DFT results

Compound & Method & Nearest-neighbour distance to Cu at the saddle point for the most facile hop [Å] & Elevation above the unadsorbed surface's outermost atom at the activated state of the easiest hop [Å] & Atoms-in-molecules (AIM) charge at the saddle point of the minimum-barrier hop [e] & Adatom spin moment magnitude (Hirshfeld) at the lowest-barrier hopping saddle point [μ_B] \\
\hline
a single Ru adatom on Cu(100) under 1.5% of biaxial compression & r²SCAN+rVV10 & 2.36 & 1.84 & 0.07 & 2.62 \\